Calculated properties

AlN(0001) with 0.75 ML NH₂ + 0.25 ML NH₃ on the surface Al atoms, reaction N-H* + Mo(NMe2)4 → N-Mo(NMe2)3* + HNMe2 (Mo(NMe2)4 = tetrakis(dimethylamido)molybdenum), 1.00 nm² surface unit cell, gas-phase pressure of 10 Pa
functional: transition-state theory on rev-vdW-DF2//r2SCAN+rVV10
remark: this method missed its lab check on sticking probabilities; a lower path may exist; a structure isn't fully relaxed; crowded by its periodic images; its electronic state is in doubt; the polar slab has an unscreened field
log10 of net reaction events per site per second at 150 °C, disregarding competing reactions: -19.0
log10 of net reaction events per site per second at 250 °C, disregarding competing reactions: -16.3
log10 of net reaction events per site per second at 350 °C, disregarding competing reactions: -14.4
log10 of net reaction events per site per second at 450 °C, disregarding competing reactions: -13.0

cobalt at the Σ3 (111) coherent twin boundary with a [1-10] tilt axis in fcc copper, solute in place of Cu, solute density per area 3.01 nm⁻²
functional: r2SCAN + Landauer transport
remark: this method missed its lab check on pure metals' clean boundaries; the solute hardly binds there; the solute's site lies off the boundary plane; the functionals differ widely on the added resistance; what a magnetic solute adds depends strongly on the functional; may not be converged
specific resistance of the spin-up channel: 0.0669 fΩ m²
specific resistance for spin-down electrons: 0.292 fΩ m²

amorphous oxide with a metal composition of In:Ga:Zn = 3:2:1, O atom (bonded to 2 In, 1 Ga and 1 Zn; 3.85 Å from the defect) at an O vacancy holding two H (charge 0; as two H on metals; the missing O was bonded to 2 In, 1 Ga and 1 Zn; nearest metals Zn at 1.9 Å, Ga at 2.1 Å, In at 2.5 Å, In at 3.1 Å and In at 3.6 Å)
functional: r2SCAN
remark: such values missed their lab check; a learned potential made the glass
C_Q (e²qQ/h) of ¹⁷O: -2.97 MHz
quadrupolar asymmetry: 0.28

the reaction CHCCHCHCCH* → CHCCHCHC* + CH* on W(110)
functional: harmonic transition-state theory on r2SCAN+rVV10//rev-vdW-DF2
remark: the same calculation in rev-vdW-DF2 missed its lab check on barriers
base-10 logarithm of the forward reaction rate constant in s⁻¹ at 200 °C: 3.1
base-10 logarithm of the forward reaction rate constant in s⁻¹ at 300 °C: 4.9
base-10 logarithm of the forward reaction rate constant in s⁻¹ at 400 °C: 6.1
log10 k_b (s⁻¹ per site, unit coverages) at 300 °C: 2.1
log₁₀ of the surface reaction probability per collision from the gas phase at 300 °C: 0.0

Pt₃Ta [Pmmn, #59], structure optimized with r2SCAN, axes chosen so that b > c > a
functional: HSE06
ballistic-limit conductance per cross-sectional area, current crossing the (001) plane: 0.259 ×10¹⁵ S/m²
ballistic-limit conductance per cross-sectional area, current crossing the (100) plane: 0.518 ×10¹⁵ S/m²
ballistic-limit conductance per cross-sectional area, current crossing the (010) plane: 0.532 ×10¹⁵ S/m²
ballistic-limit conductance per cross-sectional area, current crossing the (110) plane: 0.493 ×10¹⁵ S/m²
ballistic-limit conductance per cross-sectional area, current crossing the (101) plane: 0.436 ×10¹⁵ S/m²
ballistic-limit conductance per cross-sectional area, current crossing the (011) plane: 0.415 ×10¹⁵ S/m²

c-BAs, H_As center, RTA at T = 300 K, 1×10²⁰ cm⁻³ neutral defects, H displaced from the lattice site after relaxation
functional: HSE06 (partly with r2SCAN force constants) + T-matrix and Boltzmann transport
remark: the same calculation in r2SCAN missed its lab check; from a small supercell, whose images affect the defect strongly
frequency up to which the spectral thermal conductivity integrates to 50% of κ_lat: 1.8 THz
phonon mean free path at 50% cumulative thermal conductivity: 690 nm

OH + I⁺ + 2e⁻ channel in the electron ionization of gas-phase HOI
functional: r2SCAN-D4//ωB97X-D3(BJ)
remark: not checked against measurements
minimum energy thermochemically required for the reaction at 0 K: 12.32 eV

NdScO₃ perovskite, Pnma, relaxed to zero stress, pseudocubic a ≤ b ≤ c, monodomain, T = 0 K, strain held fixed
functional: PBEsol
smallest eigenvalue of the static dielectric tensor: 23.1
principal static dielectric constant ε_2 (ε_1 ≤ ε_2 ≤ ε_3): 25.4
maximum principal static relative permittivity: 27.0

the gas-phase protolysis ScBr3 + CH3OH → Sc(CH3O)Br2 + HBr
functional: collision-limit rate theory on PW6B95-D3(BJ)//ωB97X-D3(BJ)
remark: the same calculation in ωB97M-V missed its lab check on rates; no saddle was found, and the real rate may be far lower; the pair may be trapped as a complex
log10 of an upper limit on the rate constant (cm³ molecule⁻¹ s⁻¹) at 100 °C in the high-pressure limit: -10.8
log10 of an upper limit on the rate constant (cm³ molecule⁻¹ s⁻¹) at 200 °C in the high-pressure limit: -10.5
log10 of an upper limit on the rate constant (cm³ molecule⁻¹ s⁻¹) at 300 °C in the high-pressure limit: -10.3
log10 of an upper limit on the rate constant (cm³ molecule⁻¹ s⁻¹) at 400 °C in the high-pressure limit: -10.1

the gas-phase dissociation SnH2Cl⁺ → SnH2 + Cl⁺
functional: ωB97M-V//ωB97X-D3(BJ)
remark: not checked against measurements
dissociation energy (T = 0 K): 8.02 eV

MoBr₄ adsorbed on N-precovered Mo(110) with 8.0 N atoms per nm², surface cell area 1.12 nm²
functional: rev-vdW-DF2
remark: this method missed its lab check on clean surfaces; the layer rearranges into a higher form than its reference, and a lower one may exist; an adsorbed state may be short-lived; it may split as it lands
adsorption energy E_ads (negative = bound): -3.57 eV
coverage-induced change in adsorption energy from the clean surface (positive if weaker): 2.81 eV

rutile GeO2 [P42/mnm], N on O's site next to a vacancy of O, in its lowest form at each charge
functional: DD-r2SCAN
remark: not checked against measurements
defect relaxation volume in charge state +2 at E_F = E_VBM: 4.5 Å^3
defect relaxation volume in charge state +2 at E_F = E_CBM: 21.2 Å^3

gas-phase reaction TeHI → Te + HI
functional: transition-state theory on ωB97M(2)//PBE0-D3(BJ)
remark: not checked against measurements; the products need a change of spin
decadic logarithm of k∞ in s⁻¹ at a temperature of 200 °C: -5.7
decadic logarithm of k∞ in s⁻¹ at a temperature of 300 °C: -2.3
decadic logarithm of k∞ in s⁻¹ at a temperature of 400 °C: 0.0

gas-phase dissociative ionization e⁻ + Fe(CO)3(CNMe) → Fe(CO)2(CNMe) + CO⁺ + 2 e⁻, CNMe: methyl isocyanide
functional: r2SCAN-D4//ωB97X-D3(BJ)
remark: not checked against measurements; the double hybrid and the other functionals disagree; a ground state's spin is unsure
minimum energy thermochemically required for the reaction at 0 K: 15.50 eV

gaseous WO2(OH)2, name: dihydroxodioxotungsten
functional: ωB97M-V without VV10//ωB97X-D3(BJ)
remark: not checked against measurements
α_iso (static, electronic): 7.66 Å^3

amorphous Si3N4 with 4.3 NH2 and 4.3 NH per nm², reaction Mo(CO)6 → Mo(CO)5* + CO at a full inhibitor layer of acetylacetone (enol) (bound by Hacac + NH2* → C5H7O2* + NH3; 3.4 per nm²), 1.16 nm² cell, gas at 10 Pa
functional: transition-state theory on r2SCAN+rVV10
remark: not checked against measurements; from a constrained structure, not a true saddle; its edge-sharing tetrahedra may be unusually reactive; one patch of a glass that a learned potential made; the final products' energy is unknown; the slab has a lower form; with estimated vibrations
log10 of net reaction events per site per second at 150 °C, disregarding competing reactions: -65.9
log10 of net reaction events per site per second at 250 °C, disregarding competing reactions: -53.4
log10 of net reaction events per site per second at 350 °C, disregarding competing reactions: -44.9